Computed values

Ru(0001), with a full layer of H in fcc hollows, C atom (in C5H9N2, which has no bond to the surface; bonded to H and 2 N) of reacted 1,3-dimethylimidazol-2-ylidene (turned into C5H9N2 (with H from the slab, with no bond to the surface)), coverage 0.99 per nm²; r2SCAN ΔSCF on r2SCAN+rVV10 geometries (remark: not checked against measurements; other products may be lower); initial-state part of the C 1s shift (relative to C bonded to 2 N in gaseous IMe, after adding the adsorbate-free surface's work function): 5.06 eV
clean Mo(110) surface, C atom (in C6H18HfN3; bonded to 3 H and N; C-N 1.45 Å) of the adsorbed product of the step Hf(NMe2)4 → Hf(NMe2)3* + NMe2*, surface coverage 0.89 nm⁻²; r2SCAN ΔSCF on r2SCAN+rVV10 geometries (remark: not checked against measurements; the product may have lower forms); initial-state C 1s CLS (ref.: C bonded to 3 H and N in gas-phase TDMAHf, work function Φ of the adsorbate-free surface added): 1.25 eV
TiN(111) with a mixed O/OH termination (O:OH = 2:1) filling all sites of the next N layer, C atom (in C2H8N, which has no bond to the surface; bonded to 3 H and N; one of 2 alike) of reacted HNMe2 (turned into C2H8N (with H from the slab, with no bond to the surface)), surface coverage 1.08 nm⁻²; r2SCAN ΔSCF on r2SCAN+rVV10 geometries (remark: not checked against measurements; an idealized termination; other products may be lower); initial-state part of the C 1s shift (relative to C bonded to 3 H and N in gaseous HNMe2, after adding the adsorbate-free surface's work function): 1.75 eV
clean Cu(111) surface, C atom (bonded to 3 H and C) of intact adsorbed BuOH, surface coverage 1.14 nm⁻²; r2SCAN ΔSCF on r2SCAN+rVV10 geometries (remark: not checked against measurements); initial-state part of the C 1s shift (relative to C bonded to 3 H and C in gaseous BuOH, after adding the adsorbate-free surface's work function): 0.97 eV